First-principles data

crystal	symmetry	case	functional	remark	result	expt.
Li7Pb2	Cmmm	Sb on the Pb site (next to 13 Li and 1 Pb), on 1 of 8 sublattice sites	DFT (PBE)	-	substitution energy -1.1 eV	-
TiGeO4	Cmmm	neutral Ge vacancy, 24-atom cell	HSE06 hybrid DFT	-	theoretical widest gap near the Fermi level 1.653 eV; theoretical gap between filled and empty levels 1.494 eV; net spin moment of the cell 4 μB; largest spin moment on one atom 0.935 μB	-
ordered PbS0.5Se0.5 (11-20)	P3m1	thickness t = 5.0 Å	DFT (PBEsol)	-	surface energy 0.2 J/m²	-
Hf2TiC3	I4/mmm	-	vdW-DF-cx	-	theoretical band gap 0.0 eV	-
TaVC	P3m1	-	MACE-MPA-0 (machine-learned potential)	-	shear modulus (Hill average) 103.0 GPa; Young's modulus (Hill average) 271.3 GPa; elastic constant C11 412.3 GPa; elastic constant C12 141.1 GPa; elastic constant C13 168.6 GPa; elastic constant C33 454.5 GPa	-
rhombohedral GeTe (11-20)	-	thickness t = 6.2 Å	DFT (PBEsol)	-	electron affinity 4.4 eV	GeTe (R3m): electron affinity = 4.2 eV (2e+20 carriers per cm³, from Al-Al2O3-GeTe junction, tunnelling)
CdNiTiTe4	R3m	-	PBE+D2	doubtful: it includes the strain energy of another functional's geometry	energy of formation -0.2 eV per atom	-
L12 NiPt3	Pm-3m	Mn substituting for Ni, 1 in 8	r2SCAN+rVV10	-	density of states within about 0.4 eV of the Fermi level 1.111 states/eV per atom; spin polarisation near the Fermi level -35.30 %; largest spin moment on one atom 3.970 μB	-
ordered Ga0.5Al0.5N	Pmn21	-	HSE06@PBE	-	theoretical smallest direct gap 4.272 eV	-
zinc-blende ZnSe (110)	F-43m	thickness t = 4.0 Å	DFT (PBEsol)	-	theoretical band gap 2.4 eV	bulk ZnSe (cubic, F-43m): band gap = 2.67 eV (300 K)
ordered Hf0.5Ti0.5MoO4	P2/m	-	DFT (PBE)	-	net moment 0.3 μB per atom	-
MnP-type PtGe (001)	-	thickness t = 6.0 Å	MACE-MPA-0 (machine-learned potential)	-	surface energy 0.9 J/m²	-
L12 Cu3Ag	Pm-3m	-	r2SCAN meta-GGA	-	bulk modulus 143 GPa	-
ordered Ga0.4Al0.6Sb	C2	-	PW91	-	theoretical band gap 1.0 eV	-
NbC	F-43m	(110) surface, 8.6 Å film	DFT-LDA	-	density of states within about 0.2 eV of the Fermi level 0.408 states/eV per atom	-
Ga2AlAs2Sb	I-4m2	-	DFT (PBE)	-	theoretical smallest direct gap 0.174 eV	-
Sb2S3	R-3m	freestanding sheet, 3 layers thick	r2SCAN+D4	-	theoretical smallest direct gap 0.544 eV	bulk Sb2S3 (Pnma): smallest direct gap = 1.72 eV (single crystal, optical absorption)
Na2CuO2 (010)	Immm	thickness t = 9.1 Å	r2SCAN meta-GGA	-	density of states within about 0.2 eV of the Fermi level 0.110 states/eV per atom; spin polarisation near the Fermi level 99.77 %; largest spin moment on one atom 0.576 μB	-
VMnP (100)	P4/nmm	thickness t = 6.9 Å	DFT (PBE)	doubtful	net moment 0.5 μB per atom	-
Cu5Al3	C2/m	Fe on the Cu site (next to 2 Al and 10 Cu), on 1 of 15 sublattice sites	DFT (PBEsol)	-	lattice constant a 11.06 Å; lattice constant b 2.745 Å; lattice constant c 8.638 Å; mean distance from the doped site to its 12 nearest neighbours 2.601 Å; change in volume per atom 0.009 %	-
ScVMnCo	P4mm	(110) surface, 8.3 Å film	AM05	doubtful: it includes the strain energy of another functional's geometry	surface energy 2.3 J/m²	-
ordered CuGa0.5Al0.5O2 (10-10)	P-3m1	thickness t = 12.6 Å	DFT-LDA	-	electron affinity 4.4 eV	-
SnPtS4	P-3m1	Sb substituting for S (next to 3 Pt), 1 in 16	r2SCAN+D3(BJ)	-	substitution energy 1.0 eV	-
CaMgCuS3	P-62m	-	BLYP	doubtful	density of states within about 0.4 eV of the Fermi level 0.548 states/eV per atom	-